Computed values

We ran r2SCAN, from the optical spectrum on PtTlPb (F-43m) and found that its free-carrier plasma energy is 6.35 eV.
When Heusler CuAuZn2 (Fm-3m) is calculated with r²SCAN, the ρ_calc is 11.49 g/cm^3, the formation energy ΔEcp relative to the most competing phases is 15 meV/atom, the cohesive energy per atom is 2.72 eV atom⁻¹ and the total DOS at the Fermi energy is 0.23 per eV per atom.